First-principles data

MnC2O6 in R-3, sheet, 2-layer slab by HISS => calculated bandgap energy 3.90 eV